1. polar orthorhombic (Pca21) Hf0.75Zr0.25O2 with Ga on 12.5% of the cation sites and compensating vacancies on 3.12% of the O sites, stress-free, one quasi-random Hf21Zr7Ga4O62 cell, lowest unconstrained path found for polarization reversal in 32 formula units: r2SCAN+rVV10 (remark: not checked against measurements) switching barrier Eb 50.6 meV per formula unit
2. Hf0.25Zr0.75O2:Gd (Pca2₁, 6.25% cation-site substitution, 1.56% of O sites vacant for charge balance), stress-free, single Zr23Hf7Gd2O63 special quasirandom structure, collective polarization reversal through the nonpolar tetragonal intermediate: HSE06 on r2SCAN+rVV10 geometries (remark: not checked against measurements) switching barrier Eb 37.9 meV per formula unit
3. HfO2:Y (Pca2₁, 6.25% cation-site substitution, 1.56% of O sites vacant for charge balance), uniform cation-plane-crossing switching path through Pbcm (oxygen crosses), (111) film, ε_biax = -1%, one quasirandom Hf30Y2O63 cell: DFT-PBEsol (remark: not checked against measurements) switching barrier Eb 159.6 meV per formula unit, relative energy of the reversed state (initial state = 0, dopants not redistributed) 5.9 meV per formula unit, Ps = ΔP/2 along the c axis 66.5 μC cm⁻²
4. ferroelectric orthorhombic (Pca2_1) ZrO2 with 1.56% uncompensated oxygen vacancies (per O site), biaxially strained (-2%) (001) film, Zr32O63 cell, single-domain reversal with the polar and non-polar spacer layers swapping roles: HSE06 on r2SCAN+rVV10 geometries (remark: not checked against measurements) switching barrier Eb 39.9 meV per formula unit